At the PW6B95-D3(BJ)//ωB97X-D3(BJ) level, gaseous Ir(OH)4F2 (remark: strong spin-orbit coupling is left out) shows a doublet energy relative to the quartet state of 8.6 kJ/mol.